## cubic silicon diarsenide
PBE0 results
theoretical band gap: 0.00 eV

## NaInSe<sub>2</sub> (space group R-3m)
vdW-DF2 results
ΔE<sub>f</sub>: -0.81 eV atom⁻¹

## c-elemental silicon, using the r²SCAN-relaxed structure
evGW0 results
theoretical smallest direct band-gap energy E<sub>g</sub>,dir: 3.46 eV
lab value: smallest direct gap 3.4 eV (diamond, approximate)

## α-calcium tetraborate
r2SCAN+rVV10 results
cohesive energy: 6.79 eV atom⁻¹